DFT results

| formula | system | functional | shortest In-In distance in the cluster [Å] | shortest bond length to surface Ag [Å] | cluster net charge from Bader analysis [e] | total Hirshfeld spin moment of the cluster [Bohr magnetons] | energy to detach the cluster from the support with its shape held frozen (positive if bound) [eV] |
|---|---|---|---|---|---|---|---|
| 4-atom In cluster on the Ag(111) surface | lowest-energy 3D or upright configuration | r2SCAN+rVV10 | 3.00 | 2.71 | 0.76 | 0.0 | 5.29 |